DFT results

At the r²SCAN+U+rVV10 level, Ga2MnCl8 [Pc, No. 7] shows a Cl 3p-band center vs. VBM (occupied states) of -1.98 eV.

According to r²SCAN+rVV10, Ba3As2S8 [P21/c, No. 14] has a S 3p-band center vs. VBM (occupied states) of -1.86 eV.